Computed values

Sr3As8Te3 (C2/m) by r2SCAN+rVV10 => mean atomic volume 28.4 Å³/atom
ScPt5Ga2 (I4/mmm) by r²SCAN => mean atomic volume 15.2 Å³/atom
Rb2GdScO4 (P-31m) by r2SCAN+rVV10 => mean atomic volume 15.9 Å³/atom
Al5As3S3 (Pna21) by r2SCAN+rVV10 => mean atomic volume 22.6 Å³/atom